Q: What does r²SCAN give for the (100) surface of ScPd2Zn2 (C2/m) (ending in half a plane of Sc over Pd)?
A: The change in distance of the outermost Sc atoms from the slab midplane on relaxation is -0.28 Å.